Within mBJ, C3LiN3Na2O3 (space group Cm) is found to have a calculated widest gap near the Fermi level of 7.483 eV and a calculated gap between filled and empty levels of 7.483 eV. Si substituting for Ga in ScGaAl2O6 (space group R3) (1 in 4) was studied in HSE06 (remark: doubtful: the moment doesn't fit the electron count, so bands are partly filled on this k-mesh), where its calculated widest gap near the Fermi level equals 6.375 eV, its calculated gap between filled and empty levels equals 0.000 eV, its net spin moment of the cell equals 0.750 μB and its largest spin moment on one atom equals 0.185 μB. Within PBE0, neutral Sn on the Si site in O4SiSn (space group Cmmm) (24-atom cell) is found to have a calculated widest gap near the Fermi level of 4.602 eV and a calculated gap between filled and empty levels of 4.602 eV. Experiment gives AlP (F-43m) a band gap of 2.41 eV (zincblende, 300 K, indirect). Within LDA, zincblende AlP (space group F-43m) is found to have a calculated widest gap near the Fermi level of 1.466 eV and a calculated gap between filled and empty levels of 1.466 eV. A neutral Cu vacancy (site 4 of 4) in AgCu7O4 (space group P2/m) (24-atom cell) was studied in PBEsol, where its calculated widest gap near the Fermi level equals 0.557 eV and its calculated gap between filled and empty levels equals 0.000 eV. In experiments on SiO2 (amorphous, fused silica), the band gap is 9.0 eV (298 K). Within PBEsol, SiO2 (space group P6322) is found to have a calculated widest gap near the Fermi level of 5.529 eV and a calculated gap between filled and empty levels of 5.529 eV. Measurements on undoped Si (diamond structure, Fd-3m) find a band gap of 1.1 eV (0 K). Within rSCAN, a substitutional Al atom in Si (6.25% Al) is found to have a calculated widest gap near the Fermi level of 0.522 eV and a calculated gap between filled and empty levels of 0.000 eV. Within PBEsol, a Nb atom occupying a Mo lattice site (site 1 of 2) in CaMo2O8Pb (space group I-4) (1 in 4) is found to have a calculated widest gap near the Fermi level of 2.001 eV and a calculated gap between filled and empty levels of 0.000 eV. Neutral Se on the S site (site 3 of 6) in S3SeSn2 (space group P3m1) (36-atom cell) was studied in LDA, where its calculated widest gap near the Fermi level equals 0.421 eV and its calculated gap between filled and empty levels equals 0.421 eV. A neutral Te vacancy (next to 1 Mg and 3 Zn) in Cd2MgTe5Zn2 (space group Cm) (30-atom cell) was studied in PBEsol, where its calculated widest gap near the Fermi level equals 0.961 eV and its calculated gap between filled and empty levels equals 0.961 eV. A Zn atom occupying an Al lattice site in AlCu2InO4 (space group P-3m1) (1 in 4) was studied in WC, where its calculated widest gap near the Fermi level equals 0.646 eV and its calculated gap between filled and empty levels equals 0.000 eV. In the lab, Zn0.8Mg0.2O (alloy, wurtzite, P63mc) shows an optical gap of 3.75 eV (film, 300 K, nominal composition, Mg fraction 0.1725 by EDX, Tauc plot of absorption). Within PBE0@PBE, MgZn4O5 (space group Cm) is found to have a calculated widest gap near the Fermi level of 3.646 eV and a calculated gap between filled and empty levels of 3.646 eV.